Computed values

| Crystal | Space group | Method | Result |
|---|---|---|---|
| Y3C2 | P-3m1 | r2SCAN+rVV10 | yttrium 4d occupation number per atom 1.8; carbon 2p occupation number per atom 3.4; mean energy of the filled carbon 2p states measured from the Fermi level -1.37 eV |
| CsMnF4·2H2O | C2/c | r2SCAN+U | hydrogen 1s occupation number per atom 0.3; centroid of the occupied H 1s PDOS (E_VBM = 0) -7.36 eV; fluorine 2p occupation number per atom 5.7; centroid of the occupied F 2p PDOS (E_VBM = 0) -3.40 eV |
| KP2TeO8 | P-3 | r²SCAN | potassium 3p occupation number per atom 6.0; centroid of the occupied K 3p PDOS (E_VBM = 0) -11.99 eV; phosphorus 3p occupation number per atom 1.1; centroid of the occupied P 3p PDOS (E_VBM = 0) -6.18 eV; tellurium 5s occupation number per atom 1.4; centroid of the occupied Te 5s PDOS (E_VBM = 0) -9.70 eV |
| CsAu5Ga9 | P63/mmc | r²SCAN | gallium 4p occupation number per atom 2.1; mean energy of the filled gallium 4p states measured from the Fermi level -3.91 eV |
| EuBi2S4 | Pnma | r²SCAN | sulfur 3p occupation number per atom 4.7; centroid of the occupied S 3p PDOS (E_VBM = 0) -3.74 eV |
| CsAgTiCl6 | P312 | r2SCAN+rVV10 | cesium 5p occupation number per atom 6.0; centroid of the occupied Cs 5p PDOS (E_VBM = 0) -7.09 eV; silver 4d occupation number per atom 9.9; centroid of the occupied Ag 4d PDOS (E_VBM = 0) -1.51 eV; titanium 3d occupation number per atom 2.4; chlorine 3p occupation number per atom 5.5 |
| YNi2Sn | P63/mmc | r²SCAN | tin 5p occupation number per atom 3.1; mean energy of the filled tin 5p states measured from the Fermi level -3.18 eV |
| SrIrPtGa2 | P4/nmm | r²SCAN | iridium 5d occupation number per atom 8.2; mean energy of the filled iridium 5d states measured from the Fermi level -2.35 eV; platinum 5d occupation number per atom 9.1; mean energy of the filled platinum 5d states measured from the Fermi level -3.54 eV; gallium 4s occupation number per atom 1.3; mean energy of the filled gallium 4s states measured from the Fermi level -6.76 eV |
| LaVOTe2 | C2/m | r²SCAN | lanthanum 5d occupation number per atom 1.5; mean energy of the filled lanthanum 5d states measured from the Fermi level -4.03 eV; lanthanum 4f occupation number per atom 0.2; mean energy of the filled lanthanum 4f states measured from the Fermi level -2.86 eV; vanadium 3d occupation number per atom 3.7; mean energy of the filled vanadium 3d states measured from the Fermi level -1.58 eV |
| CsAlP2Se3S4 | C2 | r2SCAN+rVV10 | cesium 5p occupation number per atom 6.0; centroid of the occupied Cs 5p PDOS (E_VBM = 0) -7.45 eV; aluminum 3p occupation number per atom 1.7; phosphorus 3p occupation number per atom 2.9; selenium 4p occupation number per atom 4.4; centroid of the occupied Se 4p PDOS (E_VBM = 0) -2.05 eV |
| La3Cu2Zn | Cmmm | r²SCAN | lanthanum 5d occupation number per atom 2.5; mean energy of the filled lanthanum 5d states measured from the Fermi level -1.78 eV; lanthanum 4f occupation number per atom 0.2; mean energy of the filled lanthanum 4f states measured from the Fermi level -1.26 eV; copper 3d occupation number per atom 9.7; mean energy of the filled copper 3d states measured from the Fermi level -3.02 eV |
| Ca3Ce2HfN6 | C2/m | r²SCAN | nitrogen 2p occupation number per atom 4.3; centroid of the occupied N 2p PDOS (E_VBM = 0) -1.44 eV |
| K6PaO6 | R-3 | r²SCAN | potassium 3p occupation number per atom 6.0; centroid of the occupied K 3p PDOS (E_VBM = 0) -12.70 eV; protactinium 6d occupation number per atom 1.7; centroid of the occupied Pa 6d PDOS (E_VBM = 0) -2.12 eV; protactinium 5f occupation number per atom 1.6; centroid of the occupied Pa 5f PDOS (E_VBM = 0) -1.13 eV |
| Ta3Ir4Ga | Pmmm | r²SCAN | gallium 4p occupation number per atom 2.3; mean energy of the filled gallium 4p states measured from the Fermi level -4.69 eV |
| LaAu3Si | I4mm | r²SCAN | silicon 3p occupation number per atom 3.2; mean energy of the filled silicon 3p states measured from the Fermi level -3.78 eV |
| C6H6N10O10 | P21/c | r2SCAN+rVV10 | carbon 2p occupation number per atom 2.2; centroid of the occupied C 2p PDOS (E_VBM = 0) -4.92 eV; hydrogen 1s occupation number per atom 0.4; centroid of the occupied H 1s PDOS (E_VBM = 0) -7.09 eV; oxygen 2p occupation number per atom 4.5; centroid of the occupied O 2p PDOS (E_VBM = 0) -3.26 eV |